With HSE06 hybrid DFT, we obtain for Re_Zr in ordered Hf0.5Zr0.5O2 [Cmmm, orthorhombic] a highest stable charge of 3 e and a lowest stable charge of -2 e.

Calculations on Rh_Al in YAG (YAG) (substitutional site 16a, coordination number 6 with O ligands, mean bond length at the site 1.92 Å) with r²SCAN with HSE06 band edges (remark: a charge may not be stable; the carriers may be the host's own; a further charge may be stable) yield a highest stable charge of 3 e.